optB88-vdW//r2SCAN+rVV10 run on 0.50 ML O/W(110) in the (2×1) phase (3-fold hollow sites), reaction HfCp(NMe2)3 → C11H22HfN3* + H* (by C-H scission, on the surface's metal atoms; HfCp(NMe2)3 = (cyclopentadienyl)tris(dimethylamido)hafnium), 1.13 nm² supercell (remark: not checked against measurements) finished: reaction energy to the adsorbed products, relative to the separated reactants = -1.59 eV
rev-vdW-DF2//r2SCAN+rVV10 run on non-crystalline Al2O3 with 7.2 surface OH groups per square nanometer, reaction O-H* + AlMe3 → O-AlMe2* + CH4 (AlMe3 = trimethylaluminium), 1.11 nm² supercell (remark: not checked against measurements; one patch of a glass that a learned potential made; the slab has a lower form) finished: reaction energy to the adsorbed products, relative to the separated reactants = -3.29 eV, overall reaction energy, separated reactants to separated products = -3.10 eV, by-product desorption energy = 0.19 eV
optB88-vdW//rev-vdW-DF2 run on the reaction SiHOH* → OH* + SiH* on Ru(0001) (remark: not checked against measurements; a bond is so stretched that an adsorbate may be little more than its pieces) finished: ΔE of reaction with adsorbates at infinite separation = 0.82 eV
r2SCAN+rVV10//rev-vdW-DF2 run on the reaction CH2OH* → CH2* + OH* on Al/Ni-terminated NiAl(110) (remark: not checked against measurements) finished: ΔE of reaction with adsorbates at infinite separation = -0.64 eV